Task: estimate the HSE06 + spin-orbit coupling result for electrons in the conduction band of Bi2Te3-type In₂Te₃ (R-3m).
Answer: Seebeck coefficient at 300 K (doping 1e+18 per cm³) 8 μV/K, Seebeck coefficient at 300 K (doping 1e+19 per cm³) 8 μV/K, Seebeck coefficient at 300 K (doping 1e+20 per cm³) 8 μV/K and Seebeck coefficient at 300 K (doping 1e+21 per cm³) -6 μV/K

Q: What does HSE06 + spin-orbit coupling give for holes in Na5MoO4N (Cmcm) (remark: The holes are so heavy that they may hop rather than move in bands, which the calculation assumes)?
A: The Seebeck coefficient at 300 K (doping 1e+18 per cm³) is 804 μV/K, the Seebeck coefficient at 300 K (doping 1e+19 per cm³) is 606 μV/K, the Seebeck coefficient at 300 K (doping 1e+20 per cm³) is 408 μV/K and the Seebeck coefficient at 300 K (doping 1e+21 per cm³) is 216 μV/K.

Q: What does r2SCAN + spin-orbit coupling give for electrons in the conduction band of beta-Na₂S₂ (P6₃/mmc)?
A: The Seebeck coefficient at 300 K (doping 1e+21 per cm³) is -24 μV/K.

Q: What does HSE06 + spin-orbit coupling give for hole-type charge carriers in Mg₄CdSe₅ (P3m1)?
A: The Seebeck coefficient at 300 K (doping 1e+18 per cm³) is 382 μV/K, the Seebeck coefficient at 300 K (doping 1e+19 per cm³) is 189 μV/K, the Seebeck coefficient at 300 K (doping 1e+20 per cm³) is 76 μV/K and the Seebeck coefficient at 300 K (doping 1e+21 per cm³) is 26 μV/K.

Task: estimate the HSE06 + spin-orbit coupling result for electrons in the conduction band of Sr₂InTaO₆ (I4/m).
Answer: Seebeck coefficient at 300 K (doping 1e+18 per cm³) -500 μV/K, Seebeck coefficient at 300 K (doping 1e+19 per cm³) -304 μV/K, Seebeck coefficient at 300 K (doping 1e+20 per cm³) -129 μV/K and Seebeck coefficient at 300 K (doping 1e+21 per cm³) -45 μV/K

Q: What does HSE06 + spin-orbit coupling give for electrons in the conduction band of CuP₁₀ (P-1)?
A: The Seebeck coefficient at 300 K (doping 1e+21 per cm³) is -35 μV/K.

Task: estimate the HSE06 + spin-orbit coupling result for hole-type charge carriers in Ca₃W₂N₆ (I4/mmm).
Answer: Seebeck coefficient at 300 K (doping 1e+19 per cm³) -2 μV/K, Seebeck coefficient at 300 K (doping 1e+20 per cm³) -2 μV/K and Seebeck coefficient at 300 K (doping 1e+21 per cm³) 4 μV/K

Q: What does HSE06 give for holes in CsHoS2 (R-3m)?
A: The Seebeck coefficient at 300 K (doping 1e+21 per cm³) is 69 μV/K.

Q: What does HSE06 + spin-orbit coupling give for electrons in the conduction band of pyrochlore La₂Hf₂O₇?
A: The Seebeck coefficient at 300 K (doping 1e+18 per cm³) is -656 μV/K, the Seebeck coefficient at 300 K (doping 1e+19 per cm³) is -462 μV/K, the Seebeck coefficient at 300 K (doping 1e+20 per cm³) is -288 μV/K and the Seebeck coefficient at 300 K (doping 1e+21 per cm³) is -147 μV/K.

Task: estimate the HSE06 + spin-orbit coupling result for hole-type charge carriers in Al(OH)₂Cl·2H₂O (C2/c) (remark: The holes are so heavy that they may hop rather than move in bands, which the calculation assumes).
Answer: Seebeck coefficient at 300 K (doping 1e+18 per cm³) 817 μV/K, Seebeck coefficient at 300 K (doping 1e+19 per cm³) 618 μV/K, Seebeck coefficient at 300 K (doping 1e+20 per cm³) 420 μV/K and Seebeck coefficient at 300 K (doping 1e+21 per cm³) 223 μV/K

Q: What does HSE06 + spin-orbit coupling give for holes in Sr(OH)Cl·4H2O (P-1) (remark: The holes are so heavy that they may hop rather than move in bands, which the calculation assumes)?
A: The Seebeck coefficient at 300 K (doping 1e+18 per cm³) is 760 μV/K, the Seebeck coefficient at 300 K (doping 1e+19 per cm³) is 562 μV/K, the Seebeck coefficient at 300 K (doping 1e+20 per cm³) is 363 μV/K and the Seebeck coefficient at 300 K (doping 1e+21 per cm³) is 160 μV/K.

Task: estimate the HSE06 + spin-orbit coupling result for electrons in the conduction band of Cs₂Pb(NO₃)₂Cl₂ (I4₁/amd).
Answer: Seebeck coefficient at 300 K (doping 1e+18 per cm³) -499 μV/K, Seebeck coefficient at 300 K (doping 1e+19 per cm³) -300 μV/K, Seebeck coefficient at 300 K (doping 1e+20 per cm³) -102 μV/K and Seebeck coefficient at 300 K (doping 1e+21 per cm³) -14 μV/K

Q: What does HSE06 + spin-orbit coupling give for hole-type charge carriers in BaCu₂O₂ (I4₁/amd)?
A: The Seebeck coefficient at 300 K (doping 1e+18 per cm³) is 579 μV/K, the Seebeck coefficient at 300 K (doping 1e+19 per cm³) is 382 μV/K, the Seebeck coefficient at 300 K (doping 1e+20 per cm³) is 198 μV/K and the Seebeck coefficient at 300 K (doping 1e+21 per cm³) is 67 μV/K.

Q: What does HSE06 + spin-orbit coupling give for hole-type charge carriers in BaIrIn₄ (Pmma)?
A: The Seebeck coefficient at 300 K (doping 1e+18 per cm³) is 4 μV/K, the Seebeck coefficient at 300 K (doping 1e+19 per cm³) is 4 μV/K and the Seebeck coefficient at 300 K (doping 1e+20 per cm³) is 4 μV/K.

Q: What does r2SCAN + spin-orbit coupling give for hole-type charge carriers in BaAl₂Ge₂ (Pnma) (remark: The undoped crystal's own electrons and holes change the coefficient by 10 μV/K or more up to 10²⁰ per cm³ at 300 K, up to 10²⁰ at 600 K and up to 10²⁰ at 900 K, and the second set's often at heavier doping and lower temperature too. Those values, of which some even have their sign reversed, hang on the overlap, and on giving electrons and holes the same relaxation time. r2SCAN can close a real gap. HSE06 gives these bands no gap)?
A: The Seebeck coefficient at 300 K (doping 1e+18 per cm³) is -6 μV/K, the Seebeck coefficient at 300 K (doping 1e+19 per cm³) is -3 μV/K and the Seebeck coefficient at 300 K (doping 1e+20 per cm³) is 14 μV/K.

Q: What does HSE06 + spin-orbit coupling give for electrons in the conduction band of Cu₂ZrTe₂Se (C2/m)?
A: The Seebeck coefficient at 300 K (doping 1e+21 per cm³) is -15 μV/K.